First-principles data

With DFT (PBEsol), we obtain for a Pb_Ga center in ScAg2GaS4 (#82) (1 of 5 replaced) a substitution energy of 1.73 eV.
With hybrid DFT (HSE06), we obtain for a Se_Ag center (site 1 of 2) in Ag3PS4 (#31) (1 of 12 replaced) (remark: doubtful: it includes the strain energy of another functional's geometry) a substitution energy of 1.69 eV.
Calculations on a Si_B center (next to 3 As and 1 P) in In3B3P5As (#156) (1 of 9 replaced) with DFT (PBEsol) yield a substitution energy of -0.37 eV.
With DFT (PBEsol), we obtain for Rh substituting for Cu in Cu2CdSiS4 (Pmn21) (1 in 8) a substitution energy of 1.80 eV.